Computed values

Task: estimate the r2SCAN meta-GGA result for rock-salt InN (uniaxial strain ∥ [111]: +1%, transverse dimensions constant).
Answer: calculated band gap 0.32 eV
As measured, InN (phase not stated) has a band gap of 0.7 eV (298 K, low doping, approximate).